Calculated properties

At the optB88-vdW//rev-vdW-DF2 level, the decomposition of surface-bound CHCHC to surface-bound CCHC and hydrogen adatom on Ru(0001) (remark: the same calculation in rev-vdW-DF2 missed its lab check) shows an E_a from the adsorbed reactant of 0.73 eV.
According to scalar-relativistic Hartree-Fock, an isolated pair of neutral H and Cu atoms (lowest electronic state found, head-on collision, by centre-of-mass energy) (remark: not checked against measurements) has a minimum approach distance at an energy of 1000 eV of 0.1585 angstrom and a minimum approach distance at an energy of 3000 eV of 0.0796 angstrom.